DFT results

When the band of the skeletal bend at C bonded to three C and N (mixed with the rock of CH3 bonded to C; the highest in wavenumber of 3 such; one mode per cell) at the reacting site before the step O-SiH2(NHtBu)* + H2O → O-SiH2(OH)* + tBuNH2 (earlier: SiH2(NHtBu)2 binds at O-H and loses NHtBu as tBuNH2) on amorphous InGaZnO4 with a surface OH density of 6.9 nm⁻² (1.2 nm² cell) is calculated with rev-vdW-DF2 (remark: not checked against measurements; one small patch, and a learned potential made the glass), the infrared intensity per cell for polarization perpendicular to the surface is 0.1 km/mol.

When the band of the wag of GeH2 bonded to two Ge (one mode per cell) at the reacting site after the step Ge2H6(g) → Ge2H5* + H* (at the two atoms of one dimer (bare Ge and bare Ge)) on (001) face of silicon (2×1 structure, rest of the surface covered with H) (2.4 nm² cell) is calculated with DFT (PBEsol) (remark: not checked against measurements; the product may have lower forms), the infrared intensity per cell for polarization perpendicular to the surface is 36 km/mol.

We ran r2SCAN+rVV10 on the band of the Al-O stretch of OH bonded to two Al (one mode per cell) at the reacting site after the step O-H* + SiMe2(NMe2)2 → O-SiMe2(NMe2)* + HNMe2 on hydroxylated α-Al2O3(0001), with 15.3 bridging OH per nm² (1.4 nm² cell) (remark: not checked against measurements; the product may have lower forms; less sure, as it couples to atoms that were held) and found that its infrared intensity per cell for polarization perpendicular to the surface is 25 km/mol.

We ran DFT (PBEsol) on the band of the Hf-C stretch of CH bonded to two C and Hf (mixed with the skeletal bend at CH bonded to two C and Hf; 2 modes per cell) at the reacting site after the step O-H* + HfCp2Me2 → O-Hf(C5H5)2Me* + CH4 on α-cristobalite SiO2(101) with 4.9 single silanols per nm² (1.6 nm² cell) (remark: not checked against measurements; the product may have lower forms; less sure, as it couples to atoms that were held; rough, from few k-points) and found that its per-cell infrared absorption intensity summed over x and y in the surface plane is 7.5 km/mol.

When the band of the bend of NH bonded to Hf and Si (one mode per cell) at the reacting site before the step N-Hf(NH2)(NEtMe)2* + NH3 → N-Hf(NH2)2(NEtMe)* + HNEtMe (earlier: Hf(NEtMe)4 binds at N-H and loses NEtMe as HNEtMe, then NH3 replaces the grafted group's NEtMe with NH2, releasing HNEtMe) on β-phase Si3N4 (0001) surface with areal densities of 6.0 NH2/nm² and 6.0 NH/nm² (1.5 nm² cell) is calculated with rev-vdW-DF2 (remark: not checked against measurements), the infrared intensity per cell for polarization perpendicular to the surface is 110 km/mol.